Computed values

Crystal	Space group	Case	Theory	Remark	Surface energy γ [J/m²]
(112̄0) BaLaNO surface	#160	7.5 Å thick	vdW-DF	doubtful: it includes the strain energy of another functional's geometry	1.0
(111) Sc₂Ni₆B surface	#225	13.0 Å thick	HSE06	doubtful: it includes the strain energy of another functional's geometry	1.7